Computed values

compound  space group  theory  remark  result
CoAg  #187  PET-OMat-S (machine-learned potential)  -  Hill-averaged shear modulus GH 43.21 GPa; VRH-averaged elastic modulus E 116.2 GPa; C11 205.7 GPa; C12 119.2 GPa; C13 69.20 GPa; C33 203.1 GPa
BaPbZr2O6  Pmm2  BLYP  -  Hill-averaged shear modulus GH 58.71 GPa; VRH-averaged elastic modulus E 149.9 GPa
InGaSb2  #156  DFT-PBE  doubtful  Hill-averaged shear modulus GH 22.53 GPa; VRH-averaged elastic modulus E 56.81 GPa; C11 71.22 GPa; C12 25.99 GPa; C13 18.74 GPa; C33 86.76 GPa
HfSnS4  #74  PET-OMat-S+D3(BJ) (machine-learned potential)  -  Hill-averaged shear modulus GH 25.99 GPa; VRH-averaged elastic modulus E 64.91 GPa; highest Γ-point phonon frequency of the simulation cell 331.4 cm-1
Al4HfZrC5  #160  SevenNet-l3i5 (machine-learned potential)  -  Hill-averaged shear modulus GH 124.4 GPa; VRH-averaged elastic modulus E 301.8 GPa; C11 350.9 GPa; C12 105.6 GPa; C13 77.64 GPa; C33 357.3 GPa
Cs3RbAu4  #229  DFT (LDA)  -  Hill-averaged shear modulus GH 9.23 GPa; VRH-averaged elastic modulus E 24.19 GPa; highest Γ-point phonon frequency of the simulation cell 81.48 cm-1; E_mix (ref. CsAu and RbAu, both Pm-3m) 5.278 meV per atom; polycrystalline Poisson's ratio ν (Hill average) 0.311; speed of sound (longitudinal, polycrystalline) 2.038 km/s
Al2AsSb  #156  MACE-MPA-0 (machine-learned potential)  -  Hill-averaged shear modulus GH 28.73 GPa; VRH-averaged elastic modulus E 74.52 GPa; C11 97.29 GPa; C12 41.93 GPa; C13 38.00 GPa; C33 121.1 GPa
Si2Sb3AsO14  P3  SevenNet-0 (machine-learned potential)  -  Hill-averaged shear modulus GH 22.68 GPa; VRH-averaged elastic modulus E 59.22 GPa; highest Γ-point phonon frequency of the simulation cell 945.1 cm-1; polycrystalline Poisson's ratio ν (Hill average) 0.305; speed of sound (longitudinal, polycrystalline) 4.469 km/s; transverse wave speed cT in a polycrystalline solid 2.366 km/s
Pb3CdTe4  R-3m  MACE-MPA-0 (machine-learned potential)  -  Hill-averaged shear modulus GH 15.03 GPa; VRH-averaged elastic modulus E 40.09 GPa; C11 56.97 GPa; C12 32.89 GPa; C13 30.24 GPa; C33 60.10 GPa
InAlO3  #155  SevenNet-l3i5+D3(BJ) (machine-learned potential)  -  Hill-averaged shear modulus GH 87.33 GPa; VRH-averaged elastic modulus E 228.2 GPa; C11 346.7 GPa; C12 172.1 GPa; C13 118.5 GPa; C33 282.6 GPa
SiC3  #115  MEAM (force field)  -  Hill-averaged shear modulus GH 224.5 GPa; VRH-averaged elastic modulus E 474.9 GPa; polycrystalline Poisson's ratio ν (Hill average) 0.058; speed of sound (longitudinal, polycrystalline) 11.19 km/s; transverse wave speed cT in a polycrystalline solid 7.665 km/s; Debye temperature (elastic) 1302 K
KNa5Sb2  #156  PET-OMAD-S (machine-learned potential)  -  Hill-averaged shear modulus GH 11.04 GPa; VRH-averaged elastic modulus E 27.44 GPa; highest Γ-point phonon frequency of the simulation cell 183.4 cm-1; E_mix (ref. Na3Sb and K3Sb, both P63/mmc) 4.101 meV per atom; polycrystalline Poisson's ratio ν (Hill average) 0.242; speed of sound (longitudinal, polycrystalline) 3.487 km/s
CaCdF4  #59  DFT-PBE  -  Hill-averaged shear modulus GH 32.52 GPa; VRH-averaged elastic modulus E 86.66 GPa; polycrystalline Poisson's ratio ν (Hill average) 0.333; speed of sound (longitudinal, polycrystalline) 5.338 km/s; transverse wave speed cT in a polycrystalline solid 2.674 km/s
Sc3AlN4  #221  PET-OMAD-S+D3(BJ) (machine-learned potential)  -  Hill-averaged shear modulus GH 176.1 GPa; VRH-averaged elastic modulus E 417.4 GPa; E_mix (ref. ScN and AlN, both Fm-3m) 130.9 meV per atom; polycrystalline Poisson's ratio ν (Hill average) 0.185; speed of sound (longitudinal, polycrystalline) 10.19 km/s; transverse wave speed cT in a polycrystalline solid 6.335 km/s
ScVB2  #11  PET-OMat-S (machine-learned potential)  -  Hill-averaged shear modulus GH 139.5 GPa; VRH-averaged elastic modulus E 326.9 GPa; polycrystalline Poisson's ratio ν (Hill average) 0.172; speed of sound (longitudinal, polycrystalline) 8.892 km/s; transverse wave speed cT in a polycrystalline solid 5.599 km/s; Debye temperature (elastic) 826.0 K
Sc2InGaO6  R3  MACE-MPA-0+D3(BJ) (machine-learned potential)  -  Hill-averaged shear modulus GH 73.52 GPa; VRH-averaged elastic modulus E 192.7 GPa; highest Γ-point phonon frequency of the simulation cell 631.0 cm-1; E_mix (ref. ScInO3 and ScGaO3, both R32) 0.449 meV per atom; polycrystalline Poisson's ratio ν (Hill average) 0.310; speed of sound (longitudinal, polycrystalline) 7.080 km/s